DFT results

cubic Mn2NbAl [Fm-3m]
functional: r2SCAN meta-GGA
volume per atom: 15.0 Å3/atom

hexagonal Sc2BiTe [P-6m2]
functional: r2SCAN meta-GGA
volume per atom: 26.8 Å3/atom

tetragonal CaIn2TiO6 [P42/mnm]
functional: r2SCAN meta-GGA
volume per atom: 12.9 Å3/atom

orthorhombic Ca2SnPF3 [Pmmn]
functional: r2SCAN meta-GGA
volume per atom: 17.5 Å3/atom

orthorhombic YGa4N5 [Pmn21]
functional: r2SCAN meta-GGA
volume per atom: 12.1 Å3/atom

Fe2AlSn [P4/nmm]
functional: r2SCAN meta-GGA
volume per atom: 16.4 Å3/atom

CuNiHfO4 [P-1]
functional: r2SCAN+U
volume per atom: 10.5 Å3/atom

orthorhombic Sr5MnO6 [Pca21]
functional: r2SCAN meta-GGA
volume per atom: 16.9 Å3/atom